HSE predicts that a $\mathrm{Na_{Cu}}$-$\mathrm{H_{i}}$ pair in cuprite (Cu$_2$O) (minimum-energy configuration at every charge state) (remark: not checked against measurements) has a change in formation energy at a hydrostatic volume change of +1.5% (charge +1, Fermi level at the valence band top) of -125 meV, a change in formation energy at -2% biaxial strain in the (001) plane in the most favourable orientation (charge +1, Fermi level at the valence band top) of 57 meV, a change in formation energy at +2% biaxial strain in the (001) plane in the most favourable orientation (charge +1, Fermi level at the valence band top) of -19 meV, a change in formation energy at -1% strain under uniaxial stress along [110] in the most favourable orientation (charge +1, Fermi level at the valence band top) of 20 meV and a change in formation energy at +1% strain under uniaxial stress along [110] in the most favourable orientation (charge +1, Fermi level at the valence band top) of -22 meV.